formula, symmetry, case, method, bulk modulus [GPa]
Fe3V, "Pm-3n, cubic", -, PET-OMat-S (machine-learned potential), 193
TlCaO6I, "P312, trigonal", on the lattice of BaTlO6I, r2SCAN, 38
COTe, "R3m, rhombohedral", -, vdW-DF2, 7
Ba2AgSbO6, I4/m, -, PBEsol, 111